{"formula": "a-HfO₂ with an OH site density of 6.7 sites/nm²", "case": "reaction Ge2H6 → Ge2H5* + H* (with the H going to the surface's O), slab cell with a surface area of 1.19 nm²", "xc": "rev-vdW-DF2//r2SCAN+rVV10", "remark": "r2SCAN+rVV10 missed its lab check on barriers; one patch of a glass that a learned potential made; other bonds change too", "activation barrier relative to the adsorbed state [eV]": 0.64, "saddle-point energy relative to the isolated reactants [eV]": 0.14}
{"formula": "bare Ru(0001)", "case": "reaction [C4H6O2]H* + RuO4 → [C4H6O2]ORuO2(OH)* at a full inhibitor layer of butanoic acid (bound by nPrCOOH → C4H7O2* + ½ H2; 6.3 per nm²), less one molecule per cell,, 1.57 nm² cell", "xc": "r2SCAN+rVV10", "remark": "an unconfirmed saddle", "length of the reacting H–O bond in the transition-state structure [angstrom]": 1.07, "length of the reacting C–O bond in the transition-state structure [angstrom]": 2.24, "length of the reacting C–H bond in the transition-state structure [angstrom]": 1.59}
{"formula": "TiN(100) (clean surface)", "case": "(cyclopentadienyl)tris(dimethylamido)zirconium adsorbed, slab cell with a surface area of 1.16 nm²", "xc": "r2SCAN+rVV10", "remark": "crowded by its periodic images", "adsorption-induced dipole moment per cell, positive if its positive end points away from the surface [e Å]": 0.17, "change in work function upon adsorption [eV]": -0.29, "zero-point energy correction to the adsorption energy [eV]": 0.13, "entropy of adsorption in the harmonic approximation at 250 °C and 1 bar [J/(mol K)]": -296}
{"formula": "α-cristobalite SiO₂(101) surface with 4.9 Cl atoms per nm²", "case": "reaction Cl* + Hf(MeCp)2Me(OMe) → Me* + Hf(MeCp)2Cl(OMe) (Hf(MeCp)2Me(OMe) = methoxo(methyl)bis(methylcyclopentadienyl)hafnium), 1.63 nm² periodic slab, gas held at 10 Pa", "xc": "transition-state theory on optB88-vdW//r2SCAN+rVV10", "remark": "r2SCAN+rVV10 missed its lab check on sticking probabilities; a higher saddle may lie on the way; with estimated vibrations", "log10 of the site-normalised net rate (s⁻¹) at 150 °C, parallel reactions not considered": -9.3, "log10 of the site-normalised net rate (s⁻¹) at 250 °C, parallel reactions not considered": -8.5, "log10 of the site-normalised net rate (s⁻¹) at 350 °C, parallel reactions not considered": -7.9, "log10 of the site-normalised net rate (s⁻¹) at 450 °C, parallel reactions not considered": -7.5}